{"compound": "(001)-oriented anatase TiO2 after surface hydroxylation (4.7 × 10¹⁴ terminal OH groups/cm²)", "system": "surface Ti atom (bonded to 5 O, and to O of the adsorbate; 1.6 Å below the adsorbate-free surface's top heavy atom) beside intact adsorbed O3, adsorbate coverage of 0.78 per nm²", "method": "HSE06 ΔSCF on r2SCAN+rVV10 geometries", "remark": "the real surface's full reconstruction is left out; less sure for a transition metal in a compound", "Ti 2p3/2 relative binding energy (substrate line set to zero) [eV]": -0.08}
{"compound": "bare, unpassivated (100) TiN", "system": "surface Ti atom (bonded to 5 N, and to C of the adsorbate; 0.2 Å above the adsorbate-free surface's top heavy atom) beside the adsorbed product of the step AlMe2Cl → AlMeCl* + Me*, adsorbate coverage of 0.86 per nm²", "method": "r2SCAN ΔSCF on r2SCAN+rVV10 geometries", "remark": "its lab check passed, but had no case like this; the program warned about the relaxation's electronic state; the product may have lower forms", "Ti 2p3/2 relative binding energy (substrate line set to zero) [eV]": 0.44, "Ti 2p3/2 BE shift from the substrate line (initial-state part only) [eV]": 0.36, "final-state component of the Ti 2p3/2 CLS (referenced to the substrate line) [eV]": 0.08}
{"compound": "pristine C54 TiSi2(001)", "system": "surface Ti atom (bonded to 8 Si, and to N of the adsorbate; 0.2 Å above the adsorbate-free surface's top heavy atom; one of 2 alike) beside intact adsorbed ZrCp(NMe2)3, adsorbate coverage of 0.64 per nm²", "method": "r2SCAN ΔSCF on r2SCAN+rVV10 geometries", "remark": "its lab check passed, but had no case like this; the thin slab distorts; the surface is metastable, as it has a lower form; at best metastable, as a reacted form is lower", "Ti 2p3/2 relative binding energy (substrate line set to zero) [eV]": 0.79, "Ti 2p3/2 BE shift from the substrate line (initial-state part only) [eV]": 1.13, "final-state component of the Ti 2p3/2 CLS (referenced to the substrate line) [eV]": -0.34}